First-principles data

r²SCAN run on hexagonal Ba2CrRuO6 (P-6m2, no. 187) finished: formation enthalpy = -2.40 eV atom⁻¹